Computed values

| Crystal | Space group | expt. | Theory | Result |
|---|---|---|---|---|
| LaLiI2 | #194 | - | r²SCAN+rVV10 | D_calc 5.55 g/cm^3; energy relative to competing phases 69 meV atom⁻¹; cohesive energy of the solid 3.45 eV per atom; electronic density of states at the Fermi level N(EF) 0.23 per eV per atom |
| TlNaSe2 | #122 | - | DFT-PBE | D_calc 4.78 g/cm^3; cohesive energy of the solid 2.65 eV per atom |
| Na3TaO4 | C2/c | - | DFT (r2SCAN) | D_calc 5.48 g/cm^3; energy relative to competing phases -95 meV atom⁻¹; cohesive energy of the solid 5.33 eV per atom |
| Zr3Sc4As3 | #186 | - | DFT-PBE | D_calc 5.45 g/cm^3; energy relative to competing phases 51 meV atom⁻¹; cohesive energy of the solid 5.25 eV per atom; electronic density of states at the Fermi level N(EF) 0.75 per eV per atom |
| AlZrOs2 | #225 | - | DFT-PBE | D_calc 13.08 g/cm^3; cohesive energy of the solid 7.02 eV per atom; electronic density of states at the Fermi level N(EF) 0.86 per eV per atom |
| CrRbCl3 | #15 | - | r²SCAN+rVV10 | D_calc 3.15 g/cm^3; energy relative to competing phases 16 meV atom⁻¹; cohesive energy of the solid 3.54 eV per atom |
| CrSb2 | Pnnm | density = 7.24 g/cm³ (loellingite) | r²SCAN+rVV10 | D_calc 7.09 g/cm^3; energy relative to competing phases 15 meV atom⁻¹; cohesive energy of the solid 3.20 eV per atom; electronic density of states at the Fermi level N(EF) 0.24 per eV per atom |
| Cu4Zr3Si4 | #71 | - | DFT (r2SCAN) | D_calc 6.51 g/cm^3; energy relative to competing phases -6 meV atom⁻¹; cohesive energy of the solid 5.28 eV per atom; electronic density of states at the Fermi level N(EF) 0.44 per eV per atom |
| CrFe2O6 | #98 | - | DFT-PBE | D_calc 1.34 g/cm^3; energy relative to competing phases 15 meV atom⁻¹; cohesive energy of the solid 5.07 eV per atom |
| PdLi2Ge | #216 | - | DFT-PBE | D_calc 5.72 g/cm^3; energy relative to competing phases -74 meV atom⁻¹; cohesive energy of the solid 3.22 eV per atom; electronic density of states at the Fermi level N(EF) 0.35 per eV per atom |
| Al5CuZr2 | #139 | - | DFT-PBE | D_calc 4.70 g/cm^3; energy relative to competing phases -11 meV atom⁻¹; cohesive energy of the solid 4.61 eV per atom; electronic density of states at the Fermi level N(EF) 0.29 per eV per atom |
| RbMn2CuAs2 | P4/nmm | - | r²SCAN+rVV10 | D_calc 5.40 g/cm^3; cohesive energy of the solid 3.42 eV per atom |
| ZnNa2GeO4 | #7 | - | DFT (r2SCAN) | D_calc 3.89 g/cm^3; energy relative to competing phases -20 meV atom⁻¹; cohesive energy of the solid 4.25 eV per atom |
| NaSO3F·H2O | #9 | - | r²SCAN+rVV10 | D_calc 2.22 g/cm^3; energy relative to competing phases 27 meV atom⁻¹; cohesive energy of the solid 4.00 eV per atom |
| AuLuTe2 | #164 | - | r²SCAN+rVV10 | D_calc 9.62 g/cm^3; energy relative to competing phases 166 meV atom⁻¹; cohesive energy of the solid 4.14 eV per atom |
| Ti2CaO4 | #63 | - | DFT-PBE | D_calc 4.35 g/cm^3; energy relative to competing phases 17 meV atom⁻¹; cohesive energy of the solid 6.51 eV per atom; electronic density of states at the Fermi level N(EF) 0.41 per eV per atom |
| LiMnBO3 | P-6 | - | DFT (r2SCAN) | D_calc 3.33 g/cm^3; energy relative to competing phases -7 meV atom⁻¹; cohesive energy of the solid 5.60 eV per atom |
| double perovskite NbAlCa2O6 | - | - | DFT (r2SCAN) | D_calc 4.44 g/cm^3; energy relative to competing phases -26 meV atom⁻¹; cohesive energy of the solid 6.41 eV per atom |
| NaTc2As2 | I4/mmm | - | DFT (r2SCAN) | D_calc 6.10 g/cm^3; energy relative to competing phases 89 meV atom⁻¹; cohesive energy of the solid 4.13 eV per atom; electronic density of states at the Fermi level N(EF) 0.50 per eV per atom |
| AlNiLi2O4 | #74 | - | DFT (r2SCAN) | D_calc 4.26 g/cm^3; cohesive energy of the solid 5.01 eV per atom; electronic density of states at the Fermi level N(EF) 0.221 per eV per atom |
| SnRhLa | #12 | - | DFT (r2SCAN) | D_calc 8.16 g/cm^3; cohesive energy of the solid 5.15 eV per atom; electronic density of states at the Fermi level N(EF) 0.33 per eV per atom |
| low-cristobalite aluminium phosphate | #20 | density = 2.28 g/cm³ (orthorhombic (pseudotetragonal), calculated from X-ray cell) | DFT-PBE | D_calc 2.14 g/cm^3; energy relative to competing phases -96 meV atom⁻¹; cohesive energy of the solid 5.86 eV per atom |
| Na3BiMg2O6 | C2/m | - | DFT (r2SCAN) | D_calc 5.09 g/cm^3; energy relative to competing phases -15 meV atom⁻¹; cohesive energy of the solid 4.19 eV per atom |
| Ni2CoP | #82 | - | DFT-PBE | D_calc 7.96 g/cm^3; energy relative to competing phases 22 meV atom⁻¹; cohesive energy of the solid 4.93 eV per atom; electronic density of states at the Fermi level N(EF) 0.86 per eV per atom |
| SrMg2As2 | I4/mmm | - | DFT (r2SCAN) | D_calc 3.89 g/cm^3; energy relative to competing phases 136 meV atom⁻¹; cohesive energy of the solid 3.22 eV per atom |
| BaUSb2N | P4/nmm | - | DFT (r2SCAN) | D_calc 7.75 g/cm^3; energy relative to competing phases 146 meV atom⁻¹; cohesive energy of the solid 4.60 eV per atom; electronic density of states at the Fermi level N(EF) 0.83 per eV per atom |
| MnLaSrO4 | #107 | - | r²SCAN+U+rVV10 | D_calc 6.13 g/cm^3; energy relative to competing phases -7 meV atom⁻¹; electronic density of states at the Fermi level N(EF) 0.15 per eV per atom |
| AlNaSi3O8 | #1 | AlNaSi3O8 (albite, P-1): density = 2.6 g/cm³ (specific gravity) | DFT (r2SCAN) | D_calc 2.37 g/cm^3; cohesive energy of the solid 6.17 eV per atom |
| A15 SnMo3 | #223 | - | DFT-PBE | D_calc 10.08 g/cm^3; energy relative to competing phases 65 meV atom⁻¹; cohesive energy of the solid 5.46 eV per atom; electronic density of states at the Fermi level N(EF) 0.60 per eV per atom |
| chalcopyrite AgGaSe2 | I-42d | density = 5.84 g/cm³ (chalcopyrite, X-ray) | DFT (r2SCAN) | D_calc 5.60 g/cm^3; energy relative to competing phases -47 meV atom⁻¹ |
| PdCu2Te2I2 | #164 | - | r²SCAN+rVV10 | D_calc 6.61 g/cm^3; cohesive energy of the solid 3.15 eV per atom |
| TiFe | Cmmm | TiFe (Pm-3m): density = 6.5 g/cm³ (298 K, as-cast) | DFT (r2SCAN) | D_calc 6.47 g/cm^3; energy relative to competing phases 45 meV atom⁻¹; cohesive energy of the solid 4.86 eV per atom; electronic density of states at the Fermi level N(EF) 0.41 per eV per atom |